Calculated properties

ErFe₃(BO₃)₄ in R32, rhombohedral was studied in r2SCAN+U, where its electron density of states mass equals 20 m_e, its effective density of conduction states at 300 K equals 2.3e+21 per cm³, its distance to the next conduction band of its spin equals 0.00 eV, its hole mass equals 3.7 m_e, its hole density of states mass equals 3.9 m_e and its effective density of valence states at 300 K equals 1.9e+20 per cm³.